Calculated properties

PBE+D3(BJ) gives In substituting for Zr in ZrWS4 in P-6m2 (1 in 4) a substitution energy of 3.9 eV.

r²SCAN+rVV10 predicts that In_Hf in cadmium hafnate (CdHfO3) in R3c (1 out of 6) (remark: doubtful: the moment doesn't fit the electron count, so bands are partly filled on this k-mesh) has a net spin moment of the cell of 0.800 μB and a largest spin moment on one atom of 0.118 μB.

LDA predicts that Sn_As in ilmenite-type lithium metaarsenate in R-3 (1 out of 8) has a lattice constant a of 4.870 Å, a lattice constant c of 13.89 Å, a mean distance from the doped site to its 6 nearest neighbours of 2.039 Å and a change in volume per atom of 2.747 %.

PBEsol gives Fe_Mo (next to 3 S, 2 Se and 1 Te) in a sheet of ordered MoSSe0.5Te0.5 (12.5% Fe doping) a height between the outermost atoms of 3.469 Å, a mean distance from the doped site to its 6 nearest neighbours of 2.375 Å and a change in area per atom of -0.281 %.

PBE predicts that v_N^0 in tungsten mononitride (WN) in P63mc (36-atom supercell) has a mean outward shift of the defect site's first shell of neighbours of -0.104 Å and a largest shift of a host atom of 0.170 Å.

SevenNet-l3i5 (machine-learned potential) gives ordered In0.5Ga0.5N (0 1 0) in Cm (d_slab = 6.8 Å) a surface energy of 1.2 J/m2.

PBE predicts that v_Sn^0 in a sheet of tin(IV) selenide (SnSe2) (+0.5% in-plane biaxial strain, 36-atom supercell) has an ionization potential of 5.6 eV.

PBE gives B substituting for C in Hf2TiCN2 in P3m1 (1 in 4) (remark: doubtful: it includes the strain energy of another functional's geometry) a substitution energy of 0.8 eV.

PBEsol+D3(BJ) gives chalcopyrite magnesium silicon arsenide (1 1 0) (d_slab = 6.3 Å) an ionization potential of 5.1 eV.

PET-OMat-S+D3(BJ) (machine-learned potential) gives ScSbSe2Te in R3m a volume of 26 Å³/atom.

PBEsol predicts that MnFe3Co4P4 (manganese iron cobalt phosphide) in Pm has a magnetic moment of 0.7 μB/atom.

LDA gives As_C (next to 3 Nb and 1 Si) in NbSiC2 in P63mc (1 out of 16) a lattice constant a of 3.165 Å, a lattice constant c of 11.30 Å, a mean distance from the doped site to its 4 nearest neighbours of 2.420 Å and a change in volume per atom of 2.809 %.

revPBE gives ordered Hf0.5Zr0.5GeO4 in I-4m2 (remark: doubtful: it includes the strain energy of another functional's geometry) a formation energy of -2.3 eV/atom.

r²SCAN+rVV10 gives manganese monosulfide (MnS) in R-3m a largest spin moment on one atom of 4.268 μB. Experiment gives MnS (α, Fm-3m) an ordered moment of 5 μB (for Mn, 4.2 K).

PBEsol predicts that ordered MgSi0.5Ge0.5P2 in I-4 has a longitudinal speed of sound in a polycrystal of 6.534 km/s, a transverse speed of sound in a polycrystal of 3.418 km/s and an elastic Debye temperature of 410.6 K.

LDA gives a neutral N vacancy in rock-salt GaN in Fm-3m (32-atom cell, Ga-rich) (remark: doubtful: it includes the strain energy of another functional's geometry) a formation energy of 1.6 eV.

vdW-DF predicts that v_Te^0 (next to 3 Mo) in ordered W0.5Mo0.5Te2 in P-6m2 (relative to the pure elements, supercell of 24 atoms) (remark: doubtful: it includes the strain energy of another functional's geometry) has a formation energy of 2.1 eV.

MACE-MPA-0 (machine-learned potential) predicts that As_Ge in A15 triniobium germanide in Pm-3n (1 out of 8) has a substitution energy of -0.3 eV.

PBE predicts that the (001) surface of Cu in Fm-3m (5.5 Å film) has a mean distance to the nearest neighbour of 2.538 Å, a distance between the film's outermost nuclei of 3.544 Å and a shortest distance between two atoms of 2.538 Å.

revPBE predicts that v_Al^0 (6-fold site) in theta-aluminium oxide in C2/m (30-atom cell, Al-rich growth conditions) (remark: doubtful: it includes the strain energy of another functional's geometry) has a formation energy of 11.8 eV.

PBEsol gives ordered In0.5Ga0.5As (11-20) in P3m1 (d_slab = 10.4 Å) a surface energy of 0.5 J/m2.

PBE gives the (1 1 0) surface of indium(III) nitride (InN) in F-43m (d_slab = 10.7 Å) an ionization potential of 5.2 eV.

MACE-MPA-0 (machine-learned potential) gives ScBiAl2O6 (scandium bismuth aluminum oxide) in R3 a volume of 11 Å³/atom.

r²SCAN+D3(BJ)-ATM predicts that a freestanding sheet of ordered SnS0.25Se1.75 in Pm (layer count 1) has a formation energy of -0.4 eV/atom.

PBEsol predicts that InAlNSb (11-20) in P3m1 (d_slab = 5.8 Å) (remark: doubtful) has a density of states within about 0.2 eV of the Fermi level of 0.105 states/eV per atom.

GFN1-xTB (tight binding) gives ordered PbTe0.75Se0.25 in Pm-3m a volume of 29 Å³/atom.

PBE gives MgCdAl4O8 in F-43m a calculated widest gap near the Fermi level of 3.497 eV and a calculated gap between filled and empty levels of 3.497 eV.

LDA predicts that v_S^0 (site 3 of 3) in ordered ZrSnS2.5Se1.5 in Cm (relative to the pure elements, supercell of 24 atoms) (remark: doubtful) has a formation energy of 1.6 eV.

r²SCAN gives ordered Hf0.5Ti0.5O2 (1 0 0) in I-4m2 (d_slab = 3.9 Å) an electron affinity of 3.3 eV.

PET-OMat-S (machine-learned potential) gives the (010) surface of Fe3CoPdNi in Amm2 (5.3 Å film) a surface energy of 2.1 J/m2.

PET-OMAD-S (machine-learned potential) gives Te substituting for S in Bi4SeS in P-3m1 (1 in 6) (remark: doubtful: it includes the strain energy of another functional's geometry) a substitution energy of 0.2 eV.

PBEsol predicts that ordered Cs0.25K0.75AgO in Imm2 has a volume of 23 Å³/atom.